HfO<sub>2</sub> (hafnia) [No. 29], diffusion of interstitial titanium, path: the lowest for long-range travel along one line, charge +2 by r2SCAN meta-GGA (remark: depends on the cell's size; a change of spin could lower the barrier; the supercell may bias an open shell's anisotropy; not checked against measurements) => lowest eigenvalue of the saddle-point elastic dipole tensor relative to the orientation-averaged ground state (positive for lattice expansion) -17.3 eV, middle principal value of the elastic dipole difference between the transition state and the orientational average of the ground state, positive for expansion -4.0 eV, largest principal value of the saddle-point elastic dipole tensor relative to the orientationally averaged ground-state dipole tensor (positive for lattice expansion) 13.8 eV
3C-silicon carbide [No. 216], diffusion of interstitial argon, path: the lowest for long-range travel, charge 0 by HSE06 hybrid DFT (remark: not checked against measurements) => lowest eigenvalue of the saddle-point elastic dipole tensor relative to the orientation-averaged ground state (positive for lattice expansion) -12.4 eV, middle principal value of the elastic dipole difference between the transition state and the orientational average of the ground state, positive for expansion 2.3 eV, largest principal value of the saddle-point elastic dipole tensor relative to the orientationally averaged ground-state dipole tensor (positive for lattice expansion) 23.3 eV